Calculated properties

According to DFT (LDA), tetragonal FNNi₂ (space group #115) (remark: doubtful; without LO-TO splitting) has a highest zone-center phonon frequency of 849 cm-1.
At the PBE+D3 level, a sheet of ordered InSe₀.₅S₀.₅ (remark: without LO-TO splitting) shows a highest zone-center phonon frequency of 267 cm-1.